Computed values

Sn on Hf's site in monoclinic HfO2 [P21/c] (charge -1, spin 1/2, about C1 symmetry, nucleus: Hf with 7 O at 2.06 to 2.23 Å, 4.0 Å from the atom with the most spin, mean of 2 alike) was studied in PBEsol on HSE06 geometries (remark: this charge is never the stable one), where its site spin magnetisation (Voronoi-cell integration) equals 0.012 electrons.
Within DD-PBE0 on HSE06 geometries, Au on Si's site in diamond cubic Si [Fd-3m] (charge 0, spin 1/2, about C1 symmetry, nucleus: Si with 3 Si at 2.33 to 2.36 Å and 1 Au at 2.44 Å, with the most spin) (remark: not the lowest state that a search found; the ground state is unsure) is found to have a site spin magnetisation (Voronoi-cell integration) of 0.188 electrons.
Within DD-PBE0 on HSE06 geometries, F on O's site next to a vacancy of O in HfZrO4 [Pc] (polar orthorhombic phase, Hf and Zr in alternate (001) planes, charge 0, spin 1/2, on the O site with 2 Hf and 1 Zr at a mean 2.11 Å and the O site with 2 Hf and 2 Zr at a mean 2.19 Å, about C1 symmetry, nucleus: Zr with 7 O at 2.03 to 2.30 Å, 3.56 Å from the atom with the most spin) is found to have a site spin magnetisation (Voronoi-cell integration) of 0.006 electrons.
Mg on Si's site in β-Si3N4 [P63/m] (charge -1, spin 1/2, about Cs symmetry, nucleus: Si with 4 N at 1.73 Å, 4.17 Å from the atom with the most spin, mean of 2 alike) was studied in HSE06, where its site spin magnetisation (Voronoi-cell integration) equals 0.000 electrons.
Within r2SCAN on HSE06 geometries, interstitial P in zinc-blende GaP [F-43m] (charge 0, spin 1/2, about Cs symmetry, nucleus: P with 1 P at 2.10 Å and 1 Ga at 2.24 Å, part of the defect and with the most spin) is found to have a site spin magnetisation (Voronoi-cell integration) of 0.535 electrons.
Within HSE06, Vac_O in sinoite (Si2N2O) (charge -1, spin 1/2, about C1 symmetry, nucleus: Si with 1 O at 1.64 Å and 3 N at 1.72 to 1.74 Å, 3.18 Å from the atom with the most spin) is found to have a site spin magnetisation (Voronoi-cell integration) of 0.013 electrons, a local s-channel spin population (PAW-sphere projection) of 0.006 electrons and an atomic p spin population ρ_p (PAW sphere) of 0.006 electrons.
Within PBEsol on HSE06 geometries, interstitial Zr in monoclinic ZrO2 [P21/c] (charge +3, spin 1/2, about C1 symmetry, nucleus: Zr with 7 O at 2.01 to 2.26 Å, 2.96 Å from the atom with the most spin) is found to have a site spin magnetisation (Voronoi-cell integration) of 0.037 electrons.
P on Si's site next to a vacancy of C in 4H-SiC [P63mc] (4H polytype, charge +2, spin 1/2, on the quasi-cubic site of C and the quasi-cubic site of Si, about C3v symmetry, nucleus: P with 3 C at 1.81 Å, part of the defect and with the most spin) was studied in PBEsol on HSE06 geometries, where its site spin magnetisation (Voronoi-cell integration) equals 0.309 electrons.
Within r2SCAN on HSE06 geometries, H_i in rutile (TiO2) (charge 0, spin 1/2, about C1 symmetry, nucleus: Ti with 6 O at 1.97 to 2.12 Å, with the most spin) is found to have a site spin magnetisation (Voronoi-cell integration) of 0.513 electrons.
N_Ge in Ge (at the measured lattice, charge 0, spin 1/2, about C3v symmetry, nucleus: Ge with 4 Ge at 2.45 to 2.46 Å, 8.26 Å from the atom with the most spin, mean of 6 alike) was studied in PBEsol on HSE06 geometries (remark: probably depends on the cell's size; sensitive to the k-mesh), where its site spin magnetisation (Voronoi-cell integration) equals 0.007 electrons.
P on Ge's site next to a vacancy of Si in zinc-blende SiGe [F-43m] (an ordered alloy, charge -2, spin 1/2, about Cs symmetry, nucleus: Si with 4 Ge at 2.40 Å, 6.24 Å from the atom with the most spin, mean of 2 alike) was studied in r2SCAN on HSE06 geometries, where its site spin magnetisation (Voronoi-cell integration) equals 0.009 electrons.
Vac_Hf in hafnon (HfSiO4) (charge -1, spin 1/2, about C1 symmetry, nucleus: Hf with 8 O at 2.09 to 2.28 Å, 4.23 Å from the atom with the most spin) was studied in r2SCAN on HSE06 geometries (remark: this charge is never the stable one), where its site spin magnetisation (Voronoi-cell integration) equals 0.000 electrons.
Interstitial O in α-quartz SiO2 [P3221] (charge -1, spin 1/2, about C1 symmetry, nucleus: Si with 5 O at 1.65 to 1.82 Å, 1.82 Å from the atom with the most spin) was studied in HSE06, where its site spin magnetisation (Voronoi-cell integration) equals -0.012 electrons, its local s-channel spin population (PAW-sphere projection) equals -0.006 electrons, its atomic p spin population ρ_p (PAW sphere) equals -0.006 electrons and its N_d↑ − N_d↓ in the atom's PAW sphere equals 0.001 electrons.
Within HSE06, Vac_In in InP (indium phosphide) (charge 0, spin 1/2, about Cs symmetry, nucleus: P with 4 In at 2.54 to 2.60 Å, 2.6 Å from the atom with the most spin, mean of 2 alike) (remark: a lower, rearranged state exists; the state is in doubt) is found to have a site spin magnetisation (Voronoi-cell integration) of 0.063 electrons, a local s-channel spin population (PAW-sphere projection) of 0.008 electrons, an atomic p spin population ρ_p (PAW sphere) of 0.025 electrons and a N_d↑ − N_d↓ in the atom's PAW sphere of 0.002 electrons.
Within DD-PBE0 on HSE06 geometries, Ga_Sn in rutile SnO2 (charge 0, spin 1/2, about C2v symmetry, nucleus: Sn with 6 O at 2.05 to 2.09 Å, 4.75 Å from the atom with the most spin) is found to have a site spin magnetisation (Voronoi-cell integration) of -0.001 electrons.
Interstitial C in zinc-blende GaAs [F-43m] (charge +1, spin 1/2, about C2v symmetry, nucleus: Ga with 4 As at 2.44 to 2.45 Å, 7.33 Å from the atom with the most spin, mean of 4 alike) was studied in PBEsol on HSE06 geometries, where its site spin magnetisation (Voronoi-cell integration) equals 0.004 electrons.